## elementary step Si2H6* → SiH3SiH2* + H* on Cl-covered Rh(111) with 4.0 preadsorbed Cl atoms per nm², 1.01 nm² cell
harmonic transition-state theory on r2SCAN+rVV10//rev-vdW-DF2 results
remark: the same calculation in rev-vdW-DF2 missed its lab check on clean surfaces' barriers; it may split as it lands; the saddle is mainly another motion than the bond's breaking; the slab's lower magnetic state isn't used
log10 of the forward rate constant in s⁻¹ (200 °C): 11.7
log10 of the forward rate constant in s⁻¹ (300 °C): 11.7
log10 of the forward rate constant in s⁻¹ (400 °C): 11.7

## reaction Ru(cymene)(chd)* + O* → Ru(cyclo[C(C(CH3)2)CHCHC(CH3)CHCH])(chd)* + OH* on Ru(0001), chd: 1,3-cyclohexadiene, cymene: p-cymene
harmonic transition-state theory on optB88-vdW//rev-vdW-DF2 results
remark: the same calculation in rev-vdW-DF2 missed its lab check on barriers
log10 of the forward rate constant in s⁻¹ (200 °C, per site at unit coverages): -1.5
log10 of the forward rate constant in s⁻¹ (300 °C, per site at unit coverages): 1.1
log10 of the forward rate constant in s⁻¹ (400 °C, per site at unit coverages): 2.9

## reaction Mo((CH3)3CN)2Cl2* + Si(CH3)3* → Mo((CH3)3CN)2Cl* + SiCl(CH3)3* on Mo(110)
harmonic transition-state theory on optB88-vdW//rev-vdW-DF2 results
remark: the same calculation in rev-vdW-DF2 missed its lab check on barriers
log10 of the forward rate constant in s⁻¹ (200 °C, per site at unit coverages): -5.5
log10 of the forward rate constant in s⁻¹ (300 °C, per site at unit coverages): -2.0
log10 of the forward rate constant in s⁻¹ (400 °C, per site at unit coverages): 0.4
log10 of the backward rate constant in s⁻¹ (300 °C, per site at unit coverages): 8.3

## N(CH3)2 ligand loss from Al(N(CH3)2)Cl2* to give AlCl2* and N(CH3)2* on aluminum-terminated γ-TiAl(110)
harmonic transition-state theory on rev-vdW-DF2 results
remark: this method missed its lab check on barriers
log10 of the forward rate constant in s⁻¹ (200 °C): 4.0
log10 of the forward rate constant in s⁻¹ (300 °C): 5.7
log10 of the forward rate constant in s⁻¹ (400 °C): 6.8
log10 of the backward rate constant in s⁻¹ (300 °C, per site at unit coverages): 8.2
log10 of the reaction probability per collision from the gas (300 °C): 0.0

## cyclo[CH2CH2CH2CH2CH2]* → cyclo[CH2CH2CH2CH2CH]* + H* on Al-terminated θ-CuAl2(001)
harmonic transition-state theory on RPBE//rev-vdW-DF2 results
remark: the reactant is unbound in this method, so this means little
log10 of the forward rate constant in s⁻¹ (200 °C): -2.4
log10 of the forward rate constant in s⁻¹ (300 °C): 0.1
log10 of the forward rate constant in s⁻¹ (400 °C): 1.8

## SiBrCl2* → SiCl2* + Br* on Si-terminated TiSi(210) (b < c < a)
harmonic transition-state theory on optB88-vdW//rev-vdW-DF2 results
remark: the same calculation in rev-vdW-DF2 missed its lab check on barriers
log10 of the forward rate constant in s⁻¹ (200 °C): 12.0
log10 of the forward rate constant in s⁻¹ (300 °C): 12.1
log10 of the forward rate constant in s⁻¹ (400 °C): 12.2
log10 of the backward rate constant in s⁻¹ (300 °C, per site at unit coverages): 10.8

## W(OH)F4(a) → WF4(a) + OH(a) on the tungsten (110) surface
harmonic transition-state theory on rev-vdW-DF2 results
remark: this method missed its lab check on barriers
log10 of the forward rate constant in s⁻¹ (200 °C): 10.7
log10 of the forward rate constant in s⁻¹ (300 °C): 10.9
log10 of the forward rate constant in s⁻¹ (400 °C): 11.1
log10 of the backward rate constant in s⁻¹ (300 °C, per site at unit coverages): 6.8

## the reaction NH2* → NH* + H* on Co/Si-terminated CoSi2(110)
harmonic transition-state theory on optB88-vdW//rev-vdW-DF2 results
remark: the same calculation in rev-vdW-DF2 missed its lab check on barriers
log10 of the forward rate constant in s⁻¹ (200 °C): 2.1
log10 of the forward rate constant in s⁻¹ (300 °C): 4.0
log10 of the forward rate constant in s⁻¹ (400 °C): 5.4
log10 of the backward rate constant in s⁻¹ (300 °C, per site at unit coverages): 3.5

## CF3* → CF2* + F* on Ir(111)
harmonic transition-state theory on rev-vdW-DF2 results
remark: this method missed its lab check on barriers
log10 of the forward rate constant in s⁻¹ (200 °C): 9.3
log10 of the forward rate constant in s⁻¹ (300 °C): 9.8
log10 of the forward rate constant in s⁻¹ (400 °C): 10.2
log10 of the backward rate constant in s⁻¹ (300 °C, per site at unit coverages): 10.8

## the reaction Co(PF3)* → Co* + PF3* on Co(0001)
harmonic transition-state theory on RPBE//rev-vdW-DF2 results
remark: a bond is so stretched that an adsorbate may be little more than its pieces; a ligand is bound by another atom than usual; no saddle, as the path falls straight to the products
log10 of the forward rate constant in s⁻¹ (200 °C): 13.0
log10 of the forward rate constant in s⁻¹ (300 °C): 12.9
log10 of the forward rate constant in s⁻¹ (400 °C): 12.8

## SiBrI* → SiBr* + I* on Si-terminated HfSi(210) (b < c < a)
harmonic transition-state theory on rev-vdW-DF2 results
remark: this method missed its lab check on barriers
log10 of the forward rate constant in s⁻¹ (200 °C): 11.2
log10 of the forward rate constant in s⁻¹ (300 °C): 11.4
log10 of the forward rate constant in s⁻¹ (400 °C): 11.6
log10 of the backward rate constant in s⁻¹ (300 °C, per site at unit coverages): 10.7

## reaction CN* → C* + N* on Si-terminated hexagonal MoSi2(10-11)
harmonic transition-state theory on RPBE//rev-vdW-DF2 results
remark: the surface itself rearranges; a much lower path may exist
log10 of the forward rate constant in s⁻¹ (200 °C): -8.8
log10 of the forward rate constant in s⁻¹ (300 °C): -5.0
log10 of the forward rate constant in s⁻¹ (400 °C): -2.4

## Al(C2H5)3Cl* dissociation to Al(C2H5)3* + Cl* on the Al3Sc(111) surface exposing both Al and Sc
harmonic transition-state theory on rev-vdW-DF2 results
remark: this method missed its lab check on barriers; the barrier may be too low, as DFT didn't follow the whole path
log10 of the forward rate constant in s⁻¹ (200 °C): 10.7
log10 of the forward rate constant in s⁻¹ (300 °C): 10.9
log10 of the forward rate constant in s⁻¹ (400 °C): 11.1
log10 of the backward rate constant in s⁻¹ (300 °C, per site at unit coverages): 7.1